First-principles data

Q: What does transition-state theory on optB88-vdW//r²SCAN+rVV10 give for the reaction MoO2Cl2 → MoO2Cl* + Cl* on hydroxylated monoclinic ZrO2(-111), with 4.5 bridging OH per nm² (1.33 nm² cell, gas at 10 Pa) (remark: r2SCAN+rVV10 missed its lab check on sticking probabilities; includes a rearrangement of the surface; other bonds change too; the product can fall back, so it assumes a further step that takes 1 s; with estimated vibrations)?
A: The lg(r_net / s⁻¹) per site, competing pathways excluded, T = 150 °C is -0.6, the lg(r_net / s⁻¹) per site, competing pathways excluded, T = 250 °C is -0.5, the lg(r_net / s⁻¹) per site, competing pathways excluded, T = 350 °C is -0.5 and the lg(r_net / s⁻¹) per site, competing pathways excluded, T = 450 °C is -0.5.

Q: What does transition-state theory on optB88-vdW//r²SCAN+rVV10 give for the reaction O-H* + Si2Cl6 → O-Si(SiCl3)Cl2* + HCl at a full inhibitor layer of (dimethylamino)trimethylsilane (bound by SiMe3(NMe2) + H* → SiC3H9* + C2H7N; 2.8 per nm²), less one molecule per cell, on amorphous SiO2 with 4.1 OH per nm² (1.45 nm² cell, gas at 10 Pa) (remark: not checked against measurements; one patch of a glass that a learned potential made; the slab has a lower form; with estimated vibrations)?
A: The lg(r_net / s⁻¹) per site, competing pathways excluded, T = 250 °C is -6.0, the lg(r_net / s⁻¹) per site, competing pathways excluded, T = 400 °C is -4.9 and the lg(r_net / s⁻¹) per site, competing pathways excluded, T = 550 °C is -4.3.

Q: What does transition-state theory on r²SCAN+rVV10 give for the reaction O-H* + Ru(EtCp)2 → O-Ru(EtCp)* + EtCpH (Ru(EtCp)2 = bis(ethylcyclopentadienyl)ruthenium) at a full inhibitor layer of bis(dimethylamino)dimethylsilane (bound by SiMe2(NMe2)2 + H* → SiC4H12N* + C2H7N; 1.8 per nm²), less one molecule per cell, on amorphous Al2O3 with 7.2 OH per nm² (1.11 nm² cell, gas at 10 Pa) (remark: not checked against measurements; an unconfirmed saddle; one patch of a glass that a learned potential made; the slab has a lower form; with estimated vibrations)?
A: The lg(r_net / s⁻¹) per site, competing pathways excluded, T = 150 °C is -12.8, the lg(r_net / s⁻¹) per site, competing pathways excluded, T = 250 °C is -10.4 and the lg(r_net / s⁻¹) per site, competing pathways excluded, T = 350 °C is -9.1.

Task: estimate the transition-state theory on optB88-vdW//r²SCAN+rVV10 result for the reaction [S]* + Hf(OiPr)4 → OiPr* + [S]Hf(OiPr)3 (Hf(OiPr)4 = tetraisopropoxohafnium) at a full inhibitor layer of butanethiol (bound by BuSH → C4H9* + S* + ½ H2; 2.7 per nm²), less one molecule per cell, on clean W(110) (surface cell area 1.48 nm², p = 10 Pa) (remark: not checked against measurements; no saddle was found; the products lie above the transition state; with estimated vibrations).
Answer: lg(r_net / s⁻¹) per site, competing pathways excluded, T = 150 °C -47.3, lg(r_net / s⁻¹) per site, competing pathways excluded, T = 250 °C -34.3 and lg(r_net / s⁻¹) per site, competing pathways excluded, T = 350 °C -25.9

Q: What does transition-state theory on r²SCAN+rVV10 give for the reaction phenol → C6H5O* + H* (by C-H scission, with the H going to the surface's N) on bare (100) face of TiN (surface cell area 1.16 nm², p = 10 Pa) (remark: this method missed its lab check on sticking probabilities; the product can fall back, so it assumes a further step that takes 1 s; with estimated vibrations)?
A: The lg(r_net / s⁻¹) per site, competing pathways excluded, T = 150 °C is -13.8, the lg(r_net / s⁻¹) per site, competing pathways excluded, T = 250 °C is -13.7, the lg(r_net / s⁻¹) per site, competing pathways excluded, T = 350 °C is -13.7 and the lg(r_net / s⁻¹) per site, competing pathways excluded, T = 450 °C is -13.6.

Task: estimate the transition-state theory on rev-vdW-DF2//r²SCAN+rVV10 result for the reaction HfI4 → HfI4* (between the inhibitors) at a full inhibitor layer of acetylacetone (enol) (bound by Hacac → C5H7O2* + ½ H2; 2.7 per nm²) on clean Cu(111) (surface cell area 1.48 nm², p = 10 Pa) (remark: not checked against measurements; from a constrained structure, not a true saddle; the inhibitors move aside, over an unknown barrier; the top may be a constrained point on the way into the layer; with estimated vibrations).
Answer: lg(r_net / s⁻¹) per site, competing pathways excluded, T = 150 °C -1.7, lg(r_net / s⁻¹) per site, competing pathways excluded, T = 250 °C -1.8 and lg(r_net / s⁻¹) per site, competing pathways excluded, T = 350 °C -1.8

Q: What does transition-state theory on r²SCAN+rVV10 give for the reaction N-H* + Ru(tmm)(CO)3 → N-Ru(CO)3(tmm·H)* (Ru(tmm)(CO)3 = tricarbonyl(trimethylenemethane)ruthenium) at a full inhibitor layer of butanoic acid (bound by nPrCOOH + NH2* → C4H7O2* + NH3; 4.3 per nm²) on NH2/NH-terminated amorphous Si3N4 (4.3 NH2/nm², 4.3 NH/nm²) (surface cell area 1.16 nm², p = 10 Pa) (remark: not checked against measurements; from a constrained structure, not a true saddle; its edge-sharing tetrahedra may be unusually reactive; one patch of a glass that a learned potential made; the product can fall back, so it assumes a further step that takes 1 s; the slab has a lower form; the true top may be higher; with estimated vibrations)?
A: The lg(r_net / s⁻¹) per site, competing pathways excluded, T = 150 °C is -33.7, the lg(r_net / s⁻¹) per site, competing pathways excluded, T = 250 °C is -29.8 and the lg(r_net / s⁻¹) per site, competing pathways excluded, T = 350 °C is -27.2.

Q: What does transition-state theory on rev-vdW-DF2//r²SCAN+rVV10 give for the reaction Ru(tmm)(CO)3 → Ru(tmm)(CO)2* + CO* (Ru(tmm)(CO)3 = tricarbonyl(trimethylenemethane)ruthenium) at a full inhibitor layer of ethanol (bound by EtOH → C2H5O* + ½ H2; 5.7 per nm²) on clean Ru(0001) (surface cell area 1.57 nm², p = 10 Pa) (remark: not checked against measurements; from a constrained structure, not a true saddle; the inhibitors move aside, over an unknown barrier; the top may be a constrained point on the way into the layer; with estimated vibrations)?
A: The lg(r_net / s⁻¹) per site, competing pathways excluded, T = 150 °C is -24.3, the lg(r_net / s⁻¹) per site, competing pathways excluded, T = 250 °C is -19.8 and the lg(r_net / s⁻¹) per site, competing pathways excluded, T = 350 °C is -16.8.